Calculated properties

[a mean-field microkinetic model on rev-vdW-DF2 (worse than guessing on published processes)] thermal atomic layer deposition of Ir on Ir(111) using IrH(PF₃)₄, O₂ and NH₃, pulsed in that order, doses: 10 Pa for 2 s then 100 Pa for 10 s then 100 Pa for 10 s, with 5 s purges (remark: this model missed its lab check; self-limited growth; not yet steady): net growth per cycle (GPC) of Ir at 200 °C = 2.6 atoms/nm²